Calculated properties

## BaLaBS4 [C2/m]
DFT-HSE06 results
average nearest-neighbor distance at the 3-coordinate La site: 2.885 Å